{"formula": "HfTi2O6", "sg": "Cm", "case": "neutral Ti vacancy (site 2 of 2), 36-atom cell", "xc": "DFT (r2SCAN)", "average nearest-neighbor outward relaxation at the defect site [Å]": 0.207, "largest displacement of a host atom [Å]": 0.409}
{"formula": "Nb6Si5", "sg": "C2/c, No. 15", "case": "neutral Nb vacancy defect (Vac_Nb) (5-fold site), cell size N_atoms = 44", "xc": "DFT (r2SCAN)", "average nearest-neighbor outward relaxation at the defect site [Å]": -0.141, "largest displacement of a host atom [Å]": 0.229}
{"formula": "ZnBiInS4", "sg": "Imma, No. 74", "case": "neutral In vacancy defect (Vac_In), cell size N_atoms = 28", "xc": "DFT (r2SCAN)", "average nearest-neighbor outward relaxation at the defect site [Å]": -0.024, "largest displacement of a host atom [Å]": 0.524}
{"formula": "Ti4PdS8", "sg": "F-43m, No. 216", "case": "neutral Pd vacancy defect (Vac_Pd), cell size N_atoms = 52", "xc": "DFT (r2SCAN)", "average nearest-neighbor outward relaxation at the defect site [Å]": -0.090, "largest displacement of a host atom [Å]": 0.090}
{"formula": "MnFeGa12", "sg": "Amm2, No. 38", "case": "neutral Ga vacancy defect (Vac_Ga) (next to 2 Fe and 9 Ga), cell size N_atoms = 28", "xc": "DFT (r2SCAN)", "average nearest-neighbor outward relaxation at the defect site [Å]": -0.096, "largest displacement of a host atom [Å]": 0.240}
{"formula": "BiCrF6", "sg": "R-3, No. 148", "case": "neutral Cr vacancy defect (Vac_Cr), cell size N_atoms = 32", "xc": "DFT-PBEsol", "average nearest-neighbor outward relaxation at the defect site [Å]": 0.448, "largest displacement of a host atom [Å]": 0.504}
{"formula": "BaZrWN4", "sg": "P21/m", "case": "neutral Zr vacancy, 28-atom cell", "xc": "hybrid DFT (HSE06)", "average nearest-neighbor outward relaxation at the defect site [Å]": 0.322, "largest displacement of a host atom [Å]": 1.142}
{"formula": "Sr2MgPd3Ge4", "sg": "P-4m2, No. 115", "case": "neutral Ge vacancy defect (Vac_Ge) (site 1 of 3), cell size N_atoms = 30", "xc": "DFT (r2SCAN)", "average nearest-neighbor outward relaxation at the defect site [Å]": -0.013, "largest displacement of a host atom [Å]": 0.073}
{"formula": "Sn4GeSi3", "sg": "P1", "case": "neutral Sn vacancy (next to 2 Si and 2 Sn), 32-atom cell", "xc": "DFT (r2SCAN)", "average nearest-neighbor outward relaxation at the defect site [Å]": -0.634, "largest displacement of a host atom [Å]": 2.175}
{"formula": "SrScPt2In", "sg": "I-4m2, No. 119", "case": "neutral Sc vacancy defect (Vac_Sc), cell size N_atoms = 25", "xc": "DFT (r2SCAN)", "average nearest-neighbor outward relaxation at the defect site [Å]": 0.015, "largest displacement of a host atom [Å]": 0.239}
{"formula": "Ba2Pt3", "sg": "C2/c, No. 15", "case": "neutral Pt vacancy defect (Vac_Pt) (site 1 of 2), cell size N_atoms = 30", "xc": "DFT (r2SCAN)", "average nearest-neighbor outward relaxation at the defect site [Å]": 0.054, "largest displacement of a host atom [Å]": 0.113}
{"formula": "ScIn3GaN5", "sg": "R3m, No. 160", "case": "neutral N vacancy defect (Vac_N) (next to 3 In and 1 Sc), cell size N_atoms = 30", "xc": "DFT (r2SCAN)", "average nearest-neighbor outward relaxation at the defect site [Å]": -0.101, "largest displacement of a host atom [Å]": 0.119}